[r2SCAN meta-GGA] Cu6LaSi2 [P4/mmm]: shear modulus = 60 GPa, Young's modulus = 156 GPa
[r²SCAN+rVV10] Bi2MoO10Te2 [C2/c]: shear modulus = 29 GPa, Young's modulus = 75 GPa
[r2SCAN meta-GGA] Ga2V4CN [P-3m1]: shear modulus = 125 GPa, Young's modulus = 309 GPa
[r²SCAN+rVV10] Zr3Y4O12 [P-1]: shear modulus = 81 GPa, Young's modulus = 211 GPa
[r2SCAN meta-GGA] Hf4GeSb7 [Pm]: shear modulus = 59 GPa, Young's modulus = 146 GPa
[r²SCAN+U] V2InO5 [Cmcm]: shear modulus = 65 GPa, Young's modulus = 174 GPa
[r²SCAN+U] Cr7ScBa8F40 [P1]: shear modulus = 25 GPa, Young's modulus = 64 GPa
[r²SCAN+rVV10] AgCdInS3 [Cm]: shear modulus = 14 GPa, Young's modulus = 38 GPa